First-principles data

Within r2SCAN+rVV10 with HSE06 band edges, Mg on Mo's site in 2H-MoTe2 [P63/mmc] (in the growth that favours it most, with chemical potentials relative to the elements of -1.96 eV for Mg and -0.73 eV for Mo) (remark: not checked against measurements) is found to have a defect formation energy with EF halfway between the VBM and CBM of 3.01 eV.
A substitutional Pt impurity at the Al site in InAl7N8 [Cm] (chemically ordered alloy, 2a site, 4 N neighbors, mean bond length 1.91 Å, elemental reservoirs) was studied in rev-vdW-DF2 with HSE06 band edges (remark: not checked against measurements), where its defect formation energy with EF halfway between the VBM and CBM equals 7.43 eV and its equilibrium charge state for a mid-gap Fermi level equals 0.00 e.
A substitutional Cd impurity at the Zr site in HZO [P2_1] (ordered alloy, chemical potentials referenced to the elemental phases) was studied in rev-vdW-DF2 with HSE06 band edges (remark: not checked against measurements), where its defect formation energy with EF halfway between the VBM and CBM equals 7.30 eV and its equilibrium charge state for a mid-gap Fermi level equals -2 e.
A Na interstitial defect in stibnite antimony(III) sulfide (μi = μi(pure element) for every species) was studied in HSE (remark: a lower state may be missing; not checked against measurements), where its defect formation energy with EF halfway between the VBM and CBM equals -1.10 eV, its equilibrium charge state for a mid-gap Fermi level equals 1 e and its formation energy at the VBM for charge state +1 equals -2.02 eV.